Task: estimate the SevenNet-0 (machine-learned potential) result for LaPtPb₂ (P4/nmm) (remark: doubtful: it relaxed to a cell whose proportions differ from the given one's by over 8%).
Answer: K_0 64 GPa

Q: What does PET-OMat-S (machine-learned potential) give for bornhardtite (tricobalt tetraselenide)?
A: The K_0 is 101 GPa.

Q: What does HISS give for KHBr2 (R-3m)?
A: The K_0 is 10 GPa.

Task: estimate the DFT-PBEsol result for Ti₃MoCo₂Cu₂ (P4mm).
Answer: K_0 183 GPa

Q: What does PET-OMat-S (machine-learned potential) give for Zn3InAlTe6 (R3)?
A: The K_0 is 29 GPa.

Task: estimate the CHGNet 0.3.0 (machine-learned potential) result for C15 ScIr2 (Fd-3m).
Answer: K_0 227 GPa

Q: What does DFT (r2SCAN) give for CaIn₂I₄ (C2/m)?
A: The K_0 is 10 GPa.

Q: What does MACE-MPA-0 (machine-learned potential) give for CoNiCu (P3m1)?
A: The K_0 is 172 GPa.